DFT results

GaVO4 (gallium vanadate) (Cmmm), pressurized to 15 GPa / DFT-PBEsol / computed band gap: 0.38 eV